Computed values

According to MEAM (force field), L12 FeNi3 (remark: doubtful: the cell and its end members may not have kept one structure) has a mixing energy relative to Fe and Ni in the Fm-3m structure of -99.01 meV per atom.